Calculated properties

With hybrid DFT (HSE06), we obtain for PrNdO$_2$(CN$_2$) (P3m1) (remark: 4f levels left out) a calculated least direct gap of 4.95 eV.
Calculations on AgAu$_7$ (Fm$\bar{3}$m) with DFT (r2SCAN) (remark: metallic, and in good metals electrons carry most of the heat) yield a bulk over shear modulus of 6.91, a longitudinal sound speed of 3.16 km/s, a transverse sound speed of 1.10 km/s, a mean sound speed of 1.25 km/s, a Debye temperature of 143 K and a minimum lattice thermal conductivity of 0.44 W/(m K).
Calculations on Sc$_4$TiGa$_5$ (P4/mmm) with DFT (r2SCAN) yield a resistivity times mean free path along worst axis of 42.1 ×10⁻¹⁶ Ω m².
With r2SCAN+rVV10, we obtain for Li4TlBr5 (P3m1) an electron mass (in the ab plane) of 0.74 m_e.
Calculations on ZnGeO3 (Pmma) with DFT (r2SCAN) yield a mean electron mass of 0.32 electron masses.
With DFT (r2SCAN), we obtain for LiSrCuF$_6$ (P312) a distance to the next valence band of its spin of 0.00 eV and a distance to the valence top of the other spin of 0.44 eV.
With r2SCAN+U+rVV10, we obtain for NaTl2MnBr5 (Cmc21) a volume of 30.5 Å³ per atom.
With r2SCAN+rVV10, we obtain for PdPt3Te8 (C2/m) a states at the Fermi level per eV per atom of its element (Pd 4d) of 0.48, a states at the Fermi level per eV per atom of its element (Pt 5d) of 0.27, a states at the Fermi level per eV per atom of its element (Te 5s) of 0.035 and a states at the Fermi level per eV per atom of its element (Te 5p) of 0.41.
Calculations on Sr$_3$GeO (Imma) with r2SCAN+rVV10 yield a mean Bader basin volume (Sr) of 20.2 Å³, a mean Bader basin volume (Ge) of 50.2 Å³ and a mean Bader basin volume (O) of 16.2 Å³.
With DFT (r2SCAN), we obtain for SrCa$_3$Ni (Pm$\bar{3}$m) a nearest neighbours (Ca–Ni) of 2.83 Å and a nearest neighbours (Sr–Ca) of 4.00 Å.
Calculations on Cs$_3$NaMn$_2$I$_9$ (P$\bar{3}$m1) with r2SCAN+U+rVV10 yield a states at the Fermi level per eV per atom of its element (Mn 3d) of 0.16 and a states at the Fermi level per eV per atom of its element (I 5p) of 0.43.
Calculations on Y$_5$ScIn$_6$ (Immm) with DFT (r2SCAN) yield a resistivity times mean free path along worst axis of 25.1 ×10⁻¹⁶ Ω m².